Simulation summary

| compound | case | functional | shortest Hf–I bond length [Å] | length of the longest hafnium–iodine bond [Å] | smallest r(Hf–O) to a substrate atom [Å] | Hf-O bond length to surface (max) [Å] | height above the topmost non-hydrogen atom of the adsorbate-free surface [Å] |
|---|---|---|---|---|---|---|---|
| hydroxylated α-Al2O3(0001) (15.3 bridging OH/nm²) | Hf atom (bonded to 4 I, and to 3 O of the surface) of intact adsorbed HfI4, coverage = 0.73/nm2 | r²SCAN+rVV10 | 2.86 | 2.96 | 2.21 | 2.28 | 1.7 |